Calculated properties

Q: What does PET-OMat-S (machine-learned potential) give for Ni5USi3 (No. 123)?
A: The G_Hill is 66.45 GPa, the isotropic Young's modulus in the Voigt–Reuss–Hill (VRH) scheme is 176.1 GPa, the C11 is 270.7 GPa, the C12 is 70.50 GPa, the C13 is 152.3 GPa and the C33 is 227.2 GPa.